compound, case, functional, remark, result
bare (100) face of TiN, "reaction Mo(MeCp)(CO)2(NO) → Mo(MeCp)(CO)(NO)* + CO* (Mo(MeCp)(CO)2(NO) = dicarbonyl(methylcyclopentadienyl)(nitrosyl)molybdenum), 10 Pa gas pressure, 1.16 nm² cell", transition-state theory on r²SCAN+rVV10, "this method missed its lab check on sticking probabilities; the product can fall back, so it assumes a further step that takes 1 s; with estimated vibrations", "log10 of the net rate per site in s⁻¹, ignoring competing reactions (150 °C) -11.6; log10 of the net rate per site in s⁻¹, ignoring competing reactions (250 °C) -9.3; log10 of the net rate per site in s⁻¹, ignoring competing reactions (350 °C) -7.8; log10 of the net rate per site in s⁻¹, ignoring competing reactions (450 °C) -6.6"
amorphous SiO2 with 4.1 OH/nm², "reaction [C2H3O2]* + Hf(NEtMe)4 → NEtMe* + [C2H3O2]Hf(NEtMe)3 (Hf(NEtMe)4 = tetrakis(ethylmethylamido)hafnium) at a full inhibitor layer of acetic acid (bound by AcOH + OH* → C2H3O2* + H2O; 3.4 per nm²), 10 Pa gas pressure, 1.45 nm² cell", transition-state theory on rev-vdW-DF2//r²SCAN+rVV10, not checked against measurements; an unconfirmed saddle; one patch of a glass that a learned potential made; the slab has a lower form; with estimated vibrations, "log10 of the net rate per site in s⁻¹, ignoring competing reactions (150 °C) -8.7; log10 of the net rate per site in s⁻¹, ignoring competing reactions (250 °C) -8.5; log10 of the net rate per site in s⁻¹, ignoring competing reactions (350 °C) -8.4"
non-crystalline Si3N4 with 4.3 surface NH2 and 4.3 surface NH per square nanometer, "reaction N-H* + Hf(NMe2)4 → N-Hf(NMe2)3* + HNMe2 (Hf(NMe2)4 = tetrakis(dimethylamido)hafnium) at a full inhibitor layer of 2,2,6,6-tetramethyl-3,5-heptanedione (enol) (bound by Hthd + NH2* → C11H19O2* + NH3; 1.7 per nm²), less one molecule per cell,, 10 Pa gas pressure, 1.16 nm² cell", transition-state theory on optB88-vdW//r²SCAN+rVV10, not checked against measurements; its edge-sharing tetrahedra may be unusually reactive; one patch of a glass that a learned potential made; the reference layer relaxed to a lower form; the slab has a lower form; with estimated vibrations, "log10 of the net rate per site in s⁻¹, ignoring competing reactions (150 °C) -6.5; log10 of the net rate per site in s⁻¹, ignoring competing reactions (250 °C) -6.5; log10 of the net rate per site in s⁻¹, ignoring competing reactions (350 °C) -6.7"
clean tungsten (110) surface, "reaction SiH(NMe2)3 → SiH(NMe2)2* + NMe2* (SiH(NMe2)3 = tris(dimethylamino)silane) at a full inhibitor layer of butanethiol (bound by BuSH → C4H9* + S* + ½ H2; 2.7 per nm²), 10 Pa gas pressure, 1.48 nm² cell", transition-state theory on r²SCAN+rVV10, "not checked against measurements; an unconfirmed saddle; the inhibitors move aside, over an unknown barrier; the product can fall back, so it assumes a further step that takes 1 s; with estimated vibrations", "log10 of the net rate per site in s⁻¹, ignoring competing reactions (150 °C) -26.9; log10 of the net rate per site in s⁻¹, ignoring competing reactions (250 °C) -25.0; log10 of the net rate per site in s⁻¹, ignoring competing reactions (350 °C) -23.7"
amorphous MoO3 with 4.1 OH/nm² (model of the native oxide on Mo), "reaction O-H* + RuO4 → O-RuO3(OH)*, 10 Pa gas pressure, 1.46 nm² cell", transition-state theory on HSE06-D3(BJ)//r²SCAN+rVV10, "r2SCAN+rVV10 missed its lab check on sticking probabilities; an upper limit; from a constrained structure, not a true saddle; one patch of a glass that a learned potential made; the product can fall back, so it assumes a further step that takes 1 s; with estimated vibrations", "log10 of the net rate per site in s⁻¹, ignoring competing reactions (150 °C) -19.3; log10 of the net rate per site in s⁻¹, ignoring competing reactions (250 °C) -17.8; log10 of the net rate per site in s⁻¹, ignoring competing reactions (350 °C) -16.8; log10 of the net rate per site in s⁻¹, ignoring competing reactions (450 °C) -16.1"
clean copper (111) surface, "reaction Hf(NEtMe)4 → C12H31HfN4* + H* (by C-H scission; Hf(NEtMe)4 = tetrakis(ethylmethylamido)hafnium) at a full inhibitor layer of pyridine (bound by pyridine → C5H4N* + ½ H2; 4.7 per nm²), 10 Pa gas pressure, 1.48 nm² cell", transition-state theory on r²SCAN+rVV10, "not checked against measurements; a higher saddle may lie on the way; assumes that the H is carried off; the inhibitors move aside, over an unknown barrier; with estimated vibrations", "log10 of the net rate per site in s⁻¹, ignoring competing reactions (150 °C) -26.3; log10 of the net rate per site in s⁻¹, ignoring competing reactions (250 °C) -22.1; log10 of the net rate per site in s⁻¹, ignoring competing reactions (350 °C) -19.2"
bare Ru(0001), "reaction Ta(NMe2)5 → Ta(NMe2)4* + NMe2* (Ta(NMe2)5 = pentakis(dimethylamido)tantalum) at a full inhibitor layer of (dimethylamino)trimethylsilane (bound by SiMe3(NMe2) → SiC5H14N* + ½ H2; 1.9 per nm²), 1.57 nm² cell, gas at 10 Pa", transition-state theory on rev-vdW-DF2//r²SCAN+rVV10, "not checked against measurements; a product has no bond to the surface, and might desorb; the inhibitors move aside, over an unknown barrier; the product can fall back, so it assumes a further step that takes 1 s; with estimated vibrations", "log10 of the net rate per site in s⁻¹, ignoring competing reactions (150 °C) -31.8; log10 of the net rate per site in s⁻¹, ignoring competing reactions (250 °C) -27.0; log10 of the net rate per site in s⁻¹, ignoring competing reactions (350 °C) -23.8"
amorphous TiO2 with 4.1 OH/nm², "reaction [C5H7O2]* + Ru(tmm)(CO)3 → [C5H7O2]Ru(tmm)(CO)2* + CO (Ru(tmm)(CO)3 = tricarbonyl(trimethylenemethane)ruthenium) at a full inhibitor layer of acetylacetone (enol) (bound by Hacac + OH* → C5H7O2* + H2O; 2.0 per nm²), 10 Pa gas pressure, 1.46 nm² cell", transition-state theory on rev-vdW-DF2//r²SCAN+rVV10, not checked against measurements; one patch of a glass that a learned potential made; with estimated vibrations, "log10 of the net rate per site in s⁻¹, ignoring competing reactions (150 °C) -15.3; log10 of the net rate per site in s⁻¹, ignoring competing reactions (250 °C) -12.6; log10 of the net rate per site in s⁻¹, ignoring competing reactions (350 °C) -10.7"
clean molybdenum (110) surface, "reaction Ru(EtCp)2 → Ru(EtCp)* + EtCp* (Ru(EtCp)2 = bis(ethylcyclopentadienyl)ruthenium), 10 Pa gas pressure, 1.12 nm² cell", transition-state theory on r²SCAN+rVV10, this method missed its lab check on sticking probabilities; a higher saddle may lie on the way; crowded by its periodic images; the adsorbed molecule has a nearly broken bond; with estimated vibrations, "log10 of the net rate per site in s⁻¹, ignoring competing reactions (150 °C) 2.4; log10 of the net rate per site in s⁻¹, ignoring competing reactions (250 °C) 4.0; log10 of the net rate per site in s⁻¹, ignoring competing reactions (350 °C) 4.1; log10 of the net rate per site in s⁻¹, ignoring competing reactions (450 °C) 4.1"
amorphous Al2O3 with 7.2 OH/nm², "reaction [C6H4N3]* + MoCl5 → Cl* + [C6H4N3]MoCl4 at a full inhibitor layer of benzotriazole (bound by benzotriazole + OH* → C6H4N3* + H2O; 3.6 per nm²), less one molecule per cell,, 10 Pa gas pressure, 1.11 nm² cell", transition-state theory on r²SCAN+rVV10, "not checked against measurements; from a constrained structure, not a true saddle; one patch of a glass that a learned potential made; the slab has a lower form; the true top may be higher; with estimated vibrations", "log10 of the net rate per site in s⁻¹, ignoring competing reactions (250 °C) -2.9; log10 of the net rate per site in s⁻¹, ignoring competing reactions (400 °C) -2.5; log10 of the net rate per site in s⁻¹, ignoring competing reactions (550 °C) -2.3"
clean cobalt (0001) surface, "reaction [C4H7O]* + HfCl4 → Cl* + [C4H7O]HfCl3* at a full inhibitor layer of butanal (bound by butanal → C4H7O* + ½ H2; 6.1 per nm²), 10 Pa gas pressure, 1.47 nm² cell", transition-state theory on rev-vdW-DF2//r²SCAN+rVV10, "not checked against measurements; a higher saddle may lie on the way; from a constrained structure, not a true saddle; the product can fall back, so it assumes a further step that takes 1 s; the top may be a constrained point on the way into the layer; with estimated vibrations", "log10 of the net rate per site in s⁻¹, ignoring competing reactions (150 °C) -38.0; log10 of the net rate per site in s⁻¹, ignoring competing reactions (250 °C) -33.4; log10 of the net rate per site in s⁻¹, ignoring competing reactions (350 °C) -30.2"
amorphous HfO2 with 6.7 OH/nm², "reaction O-[C4H12NSi]* + HfCp2Cl2 → O-Hf(C5H5)2Cl* + [C4H12NSi]Cl (HfCp2Cl2 = dichlorobis(cyclopentadienyl)hafnium) at a full inhibitor layer of bis(dimethylamino)dimethylsilane (bound by SiMe2(NMe2)2 + H* → SiC4H12N* + C2H7N; 1.7 per nm²), 10 Pa gas pressure, 1.19 nm² cell", transition-state theory on rev-vdW-DF2//r²SCAN+rVV10, "not checked against measurements; from a constrained structure, not a true saddle; one patch of a glass that a learned potential made; the final products' energy is unknown; with estimated vibrations", "log10 of the net rate per site in s⁻¹, ignoring competing reactions (150 °C) -38.1; log10 of the net rate per site in s⁻¹, ignoring competing reactions (250 °C) -30.9; log10 of the net rate per site in s⁻¹, ignoring competing reactions (350 °C) -26.0"
bare (110) face of NiAl, "reaction Hf(NMe2)4 → Hf(NMe2)3* + NMe2* (Hf(NMe2)4 = tetrakis(dimethylamido)hafnium) at a full inhibitor layer of aniline (bound by aniline → C6H6N* + ½ H2; 4.3 per nm²), less one molecule per cell,, 10 Pa gas pressure, 0.92 nm² cell", transition-state theory on r²SCAN+rVV10, "not checked against measurements; a structure isn't fully relaxed; a surface atom is drawn up, over an unknown barrier; crowded by its periodic images; from a constrained structure, not a true saddle; the final products' energy is unknown; with estimated vibrations", "log10 of the net rate per site in s⁻¹, ignoring competing reactions (150 °C) -30.1; log10 of the net rate per site in s⁻¹, ignoring competing reactions (250 °C) -25.7; log10 of the net rate per site in s⁻¹, ignoring competing reactions (350 °C) -22.6"
"Si(100)-(2×1), with one H on each dimer atom, carrying the product of Mo(CO)6 → Mo(CO)5* + CO", "reaction Mo(CO)5* + H2 → Mo(CO)4(H2)* + CO, 1.18 nm² cell, gas at 10 Pa", transition-state theory on ωB97M-V//r²SCAN+rVV10, not checked against measurements; a lower path may exist; the ligand could probably leave far faster unaided, "log10 of the net rate per site in s⁻¹, ignoring competing reactions (150 °C) -11.2; log10 of the net rate per site in s⁻¹, ignoring competing reactions (250 °C) -8.1; log10 of the net rate per site in s⁻¹, ignoring competing reactions (350 °C) -5.9; log10 of the net rate per site in s⁻¹, ignoring competing reactions (450 °C) -4.4"
"hydroxylated (-111) surface of monoclinic ZrO2, with 4.5 bridging OH groups per nm²", "reaction C2H3O2* + H2O → AcOH + OH* at a full inhibitor layer of acetic acid (bound by AcOH + OH* → C2H3O2* + H2O; 4.5 per nm²), 10 Pa gas pressure, 1.33 nm² cell", transition-state theory on rev-vdW-DF2//r²SCAN+rVV10, r2SCAN+rVV10 missed its lab check on layers' densities and losses; a higher saddle may lie on the way; the loss may only thin the layer; the saddle may be that of another motion, "log10 of the net rate per site in s⁻¹, ignoring competing reactions (150 °C) -5.3; log10 of the net rate per site in s⁻¹, ignoring competing reactions (250 °C) -3.0; log10 of the net rate per site in s⁻¹, ignoring competing reactions (350 °C) -2.1; log10 of the net rate per site in s⁻¹, ignoring competing reactions (450 °C) -1.7"
"amorphous Si2N2O with 1.7 NH2, 3.4 OH and 3.4 NH per nm²", "reaction O-H* + BCl3 → O-BCl2* + HCl, 1.18 nm² cell, gas at 10 Pa", transition-state theory on rev-vdW-DF2//r²SCAN+rVV10, "this method missed its lab check on sticking probabilities; a lower path may exist; a proton moves first, over the path's highest saddle; includes a surface proton's move; its edge-sharing tetrahedra may be unusually reactive; one patch of a glass that a learned potential made; the adsorbed by-product has given its proton to another atom; the slab has a lower form", "log10 of the net rate per site in s⁻¹, ignoring competing reactions (150 °C) 4.4; log10 of the net rate per site in s⁻¹, ignoring competing reactions (250 °C) 4.3; log10 of the net rate per site in s⁻¹, ignoring competing reactions (350 °C) 4.3; log10 of the net rate per site in s⁻¹, ignoring competing reactions (450 °C) 4.1"
a-WO3 with 4.1 OH/nm² (W native oxide model), "reaction O-H* + MoCp2H2 → O-MoH(C5H5)2* + H2 (MoCp2H2 = bis(cyclopentadienyl)dihydridomolybdenum), 10 Pa gas pressure, 1.46 nm² cell", transition-state theory on r²SCAN+rVV10, "this method missed its lab check on sticking probabilities; an upper limit; from a constrained structure, not a true saddle; its electronic state is in doubt; one patch of a glass that a learned potential made; with estimated vibrations", "log10 of the net rate per site in s⁻¹, ignoring competing reactions (150 °C) -16.5; log10 of the net rate per site in s⁻¹, ignoring competing reactions (250 °C) -12.7; log10 of the net rate per site in s⁻¹, ignoring competing reactions (350 °C) -10.9; log10 of the net rate per site in s⁻¹, ignoring competing reactions (450 °C) -9.5"
Si0.5Ge0.5(100)-2×1 surface with one hydrogen atom bonded to each end of every dimer, "reaction Si-H* + SiH3Me → Si-SiH2Me* + H2 (SiH3Me = methylsilane), 10 Pa gas pressure, 1.22 nm² cell", transition-state theory on r²SCAN+rVV10, this method missed its lab check on sticking probabilities; one random arrangement of the alloy; other bonds change too; with estimated vibrations, "log10 of the net rate per site in s⁻¹, ignoring competing reactions (150 °C) -22.9; log10 of the net rate per site in s⁻¹, ignoring competing reactions (250 °C) -18.3; log10 of the net rate per site in s⁻¹, ignoring competing reactions (350 °C) -15.1; log10 of the net rate per site in s⁻¹, ignoring competing reactions (450 °C) -12.8"
AlN(0001) with 3/4 ML NH2 and 1/4 ML NH3 on the top-layer Al atoms, "reaction N-H* + RuCp2 → N-Ru(C5H5)* + CpH (RuCp2 = bis(cyclopentadienyl)ruthenium), 10 Pa gas pressure, 1.00 nm² cell", transition-state theory on rev-vdW-DF2//r²SCAN+rVV10, this method missed its lab check on sticking probabilities; the polar slab has an unscreened field, "log10 of the net rate per site in s⁻¹, ignoring competing reactions (150 °C) -35.3; log10 of the net rate per site in s⁻¹, ignoring competing reactions (250 °C) -28.5; log10 of the net rate per site in s⁻¹, ignoring competing reactions (350 °C) -23.8; log10 of the net rate per site in s⁻¹, ignoring competing reactions (450 °C) -20.4"